Experiment gives Bi2O3 (tetragonal) a band gap of 2.78 eV. According to G0W0@r²SCAN, HP-Bi2O3 [P31c] has a calculated E_g (G0W0) of 2.75 eV.